Computed values

## Pb₂SnSeTe₂ (P3̄m1, No. 164)
GGA-PBE results
Hill shear modulus: 25.98 GPa
VRH Young's modulus: 64.53 GPa
C11: 74.68 GPa
C12: 19.57 GPa
C13: 31.06 GPa

## ordered Mo₀.₂₅W₀.₇₅ (Fm3̄m, No. 225), on the lattice of Nb3Mo
GGA-PBE results
lowest Γ-point phonon frequency excluding acoustic modes (imaginary reported as negative): 138.8 cm-1

## PbSnGe2 (P3m1)
GGA-PBE results
DOS within ~0.4 eV of EF: 0.146 states/eV per atom

## TiTaNbC₃ (Pm, No. 6), +4.5% shear strain between [001] and [100]
r²SCAN results
mean nearest-neighbor separation: 2.183 Å
minimum distance from Ti to its nearest neighbors: 2.171 Å
largest Ti–ligand distance in the first coordination shell: 2.275 Å

## HfWO5 (I4mm)
WC results
average volume per atom: 19.1 Å^3/atom

## Tl₂ZnFeF₇ (Imma, No. 74)
PBE+U results
largest atomic spin magnetic moment: 4.420 μB

## aluminium nitride
PET-MAD-S 1.6 (machine-learned potential) results
Hill shear modulus: 126.5 GPa
VRH Young's modulus: 311.4 GPa
C11: 378.6 GPa
C12: 118.0 GPa
C13: 96.52 GPa
C33: 358.0 GPa
experiment: shear modulus 126 GPa (ceramic, hot-pressed), Young's modulus 308 GPa (hexagonal, ceramic), C11 410 GPa, C12 149 GPa (wurtzite, 298 K), C13 99 GPa (wurtzite, 298 K), C33 389 GPa

## Ta₂NbSi₆ (C222, No. 21)
SevenNet-l3i5 (machine-learned potential) results
average volume per atom: 14.7 Å^3/atom

## Sn5Si6 (C2/c), at 6 GPa
GGA-PBEsol results
DOS within ~0.4 eV of EF: 0.443 states/eV per atom

## Nb2CN (P4/mmm)
GGA-PBEsol results
unit-cell edge length a: 3.118 Å
c-axis length: 4.420 Å
density: 8.187 g cm⁻³
mean nearest-neighbor separation: 2.205 Å

## Sn4Ge9Si3 (P3m1), -1.5% uniaxial strain along [0001]
GFN1-xTB (tight binding) results
average volume per atom: 25.6 Å^3/atom

## ZrSnS₄, isolated sheet, +2.4% uniaxial strain in its plane, at right angles to a shortest lattice vector
rev-vdW-DF2 results
remark: without LO-TO splitting
highest-frequency Γ mode without LO–TO splitting: 334 cm-1

## CuP2 (P21/c), +2.25% shear strain between [010] and [001]
PET-OMat-S (machine-learned potential) results
total energy per atom referenced to zero strain: 1.610 meV per atom
shear stress τ: 1.409 GPa

## ordered GeTe₀.₅Se₀.₅, isolated sheet, +1% uniaxial strain along a shortest lattice vector
LDA results
valence band maximum below the vacuum level: 4.75 eV

## lithium gallium oxide (Pna2₁, No. 33), -0.5% biaxial strain in the (010) plane
GGA-PBE results
conduction-band effective mass: 0.40 m0

## TaSiC₂ (P3m1, No. 156), P3m1 order with 25% unlike pairs
GGA-PBEsol results
heat of formation: 0.01 eV/atom